* amorphous silicon-tellurium-selenium (20 at.% Si, 20 at.% Te and 60 at.% Se): r2SCAN+D3 (remark: a learned potential made the glass) calculated Eg (without band tails) 1.65 eV
* amorphous silicon calcium aluminum oxynitride (Si0.49Ca0.29Al0.22O0.92N0.453): r2SCAN with HSE06's shift (remark: a learned potential made the glass) calculated optical gap E_opt from Tauc extrapolation 5.26 eV, index of refraction (n) for 633 nm light 1.762
* amorphous Nb50Pb50 oxide: r2SCAN with HSE06's shift (remark: a learned potential made the glass) calculated optical gap E_opt from Tauc extrapolation 3.85 eV, index of refraction (n) for 633 nm light 2.304
* amorphous aluminum hafnium oxynitride (Al0.56Hf0.44O0.688N0.688): r2SCAN with HSE06's shift (remark: a learned potential made the glass) calculated optical gap E_opt from Tauc extrapolation 3.75 eV, index of refraction (n) for 633 nm light 2.177